Within HSE06, O on N's site with added H near the interface of Si3N4 on the polar faces of GaN (at a depth of 6.0 Å in GaN, measured from interface 2 between its N face (000-1) and Si3N4) (remark: one site in one model) is found to have a net spin magnetic moment in charge state +2 of 0.00 μ_B.
Within HSE06, Si on C's site near the interface of Al2O3 on 4H-SiC(0001) (3.2 Å into the 4H-SiC from interface 2, the C face, (000-1), of 4H-SiC against Al2O3, at a site bonded to 4 Si) (remark: one site in one model) is found to have a net spin magnetic moment in charge state +2 of 0.00 μ_B, a nearest-neighbour distance of the Si atom (Si–Si), q = +2 of 2.193 Å and an IAO-based partial atomic charge on Si at total charge +2 of -0.04 e.
Within HSE06, the Ga_Al centre near the interface of Al2O3-capped Al0.25Ga0.75N(0001) (depth 1.7 Å in a-Al2O3 from interface 1 with the Ga face (0001) of Al0.25Ga0.75N, site with 5 O neighbours) (remark: one site in one model) is found to have a net spin magnetic moment in charge state 0 of 0.00 μ_B, a closest-neighbor bond length of the Ga atom, to O, charge state 0 of 1.830 Å and an IAO-based partial atomic charge on Ga at total charge 0 of 1.17 e.
O interstitial near the SiO2–Si(111) interface (0.7 Å into the Si from interface 2, bonded to 2 Si at charge 0, bonded to 2 Si at charge -2) was studied in HSE06 (remark: one site in one model; the defect moves or rebonds away from this site), where its net spin magnetic moment in charge state 0 equals 0.00 μ_B, its closest-neighbor bond length of the O atom, to Si, charge state 0 equals 1.611 Å and its IAO-based partial atomic charge on O at total charge 0 equals -0.90 e.